Computed values

At the WC level, Mo3 Nb1 Se8 (P-6m2) (on the lattice of NbMo3S8) (remark: doubtful) shows a density of states within about 0.4 eV of the Fermi energy of 0.232 states/eV per atom.
At the PET-OMat-S (machine-learned potential) level, Au5Ag3Sn8 (P-3m1) shows a ΔEf of -0.1 eV atom⁻¹.
According to PBE, Al3 Ga1 In2 P6 (P3m1) has a transverse wave speed cT in a polycrystalline solid of 3.401 km s⁻¹ and a Debye temperature from elastic constants of 398.2 K.
At the LDA level, Re2 Se1 Te7 W2 (P3m1) (remark: doubtful: it includes the strain energy of another functional's geometry) shows a ΔEf of 0.1 eV atom⁻¹.
At the PBE level, C1 Ge5 Sn2 (P3m1) (remark: doubtful: it includes the strain energy of another functional's geometry) shows a ΔEf of 0.5 eV atom⁻¹.
At the MACE-MPA-0+D3(BJ) (machine-learned potential) level, Cs1 La1 Te2 (R-3m) shows an elastic stiffness constant C44 of 17.22 GPa, a νH of 0.262, a polycrystalline longitudinal sound velocity of 3.037 km s⁻¹, a transverse wave speed cT in a polycrystalline solid of 1.726 km s⁻¹ and a Debye temperature from elastic constants of 163.6 K.
According to PBE, TaW2MoP4 (Pmm2) has a unit-cell edge length a of 3.260 Å, a b of 6.471 Å, a unit cell dimension c of 5.657 Å, a ρ of 10.69 g/cm³, an average nearest-neighbour interatomic distance of 2.470 Å and a shortest W–neighbor distance in the first coordination shell of 2.473 Å.
At the PBE level, O4 Ru1 Ti1 (P21/c) (+3% biaxial strain in the (010) plane, other dimensions held) (remark: doubtful) shows a strain energy per atom of 28.60 meV atom⁻¹.